Simulation summary

* InGaZnO4 (amorphous), H atom (of a hydroxyl; nearest O at 0.987 and 1.77 Å; its O has Ga at 1.89 Å (which has 4 O), In at 2.25 Å (6 O)) at interstitial H (charge -1; as a hydroxyl; nearest metals Ga at 2.5 Å, Ga at 2.7 Å, In at 2.8 Å, Ga at 3.2 Å and Zn at 3.2 Å): LAK on r2SCAN geometries (remark: such values missed their lab check, which had only other elements; a learned potential made the glass; it may ionize in a larger cell; metals trap two of the electrons, and in HSE06 such forms are almost never as stable as charge +1; includes a lasting rearrangement of the glass) C_Q (e²qQ/h) of ²H 0.227 MHz, η_Q 0.06